Computed values

| formula | symmetry | system | method | remark | result | expt. |
|---|---|---|---|---|---|---|
| HfTi3O8 | Cm | -2% biaxial strain in the (100) plane | PET-OMat-S+D3(BJ) (machine-learned potential) | - | volume 12.0 Å³ per atom | - |
| PbSnTe2 | Amm2 | - | HSE | - | calculated band gap 0.56 eV | - |
| rhombohedral Cd₃Pb₂Se₃Te₂ | R3m | - | GGA-PBEsol | - | electron effective mass 0.24 electron masses | - |
| akimotoite (magnesium metasilicate) | - | +3% biaxial strain in (112̄0), no Poisson relaxation | r²SCAN | - | onset of strong absorption (10 per μm) 7.259 eV; reflectance at 589 nm 7.063 %; refractive index at 589 nm 1.724; extinction coefficient at 589 nm 0.000; refractive index at 193 nm 1.985; extinction coefficient at 193 nm 0.012 | unstrained MgSiO3 (clinoenstatite, P21/c): refractive index 1.66 (at 589 nm) |
| Li2HgGeS2Se2 | Fmm2 | - | r²SCAN | - | calculated smallest direct gap 1.552 eV | - |
| hexagonal IrVSi | P6̄2m | - | PBEsol+DMFT | - | largest lasting moment of a d shell in the paramagnet 1.143 μB; largest instantaneous moment of a d shell 2.150 μB; mass enhancement of the quasiparticles 2.086 | - |
| hexagonal GaW₄GeC₂ | P6̄m2 | - | GGA-PBEsol | - | formation energy 0.04 eV per atom | - |
| C20H28I2O4 | P21/c | - | DD-r2SCANH | - | calculated smallest direct gap 6.278 eV | - |
| orthorhombic Sn₂HgSr | Cmcm | - | SCAN | doubtful: it includes the strain energy of another functional's geometry | formation energy -0.46 eV per atom | - |
| WV2C | Cmcm | - | r²SCAN | - | refractive index at 193 nm 1.758 | - |
| rhombohedral ZnMgLi₂N₂ | R3m | - | HSEsol | - | calculated smallest direct gap 2.608 eV; hole mass (harmonic mean over directions) 0.494 m_e | - |
| orthorhombic B₃N₂P | Fmm2 | under 2 GPa pressure | DFT-LDA | - | volume 10.4 Å³ per atom | - |
| tetragonal Ni₃Hf₅ | P4/mmm | - | RPA@r2SCAN | - | formation energy -0.31 eV per atom | - |
| tetragonal MnBeTe₂ | I4̄2d | constrained to the BeZnTe₂ lattice | HSE | - | magnetic moment 1.25 μB per atom | - |
| hexagonal BI₃ (triiodoborane) | P6₃/m | under 8 GPa pressure | N12-SX | - | calculated smallest direct gap 2.582 eV | - |
| tetragonal Co₅Pd₄Fe₄ | I4/m | - | EAM (force field) | - | volume 12.6 Å³ per atom | - |